Calculated properties

antipolar Pbca phase of Hf0.5Zr0.5O2 with Sr substituted on 3.12% of the cation sites and 1.56% of the O sites vacant for charge compensation, epitaxially strained to the (001) plane of the polar phase at -3% biaxial strain, in its own lowest-energy orientation, single Zr16Hf15SrO63 SQS
functional: r²SCAN+rVV10
mean qB(Sr): 1.59 e
mean qB(Hf): 2.72 e
mean qB(Zr): 2.68 e
mean qB(O): -1.35 e